DFT results

Compound; System; Method; Remark; Hf 4f7/2 core-level shift with respect to the substrate line [eV]
amorphous HfO2 bearing 6.7 fluorine atoms per square nanometer; "surface Hf atom (bonded to 5 O and F, and to O of the adsorbate; 3.3 Å below the adsorbate-free surface's top heavy atom) beside intact adsorbed acetylacetone (enol), θ = 0.84 nm⁻²"; PBEsol ΔSCF on r2SCAN+rVV10 geometries; "its lab check passed, but had no case like this; one small patch, and a learned potential made the glass; the surface is metastable, as it has a lower form; less sure for a transition metal in a compound"; 0.64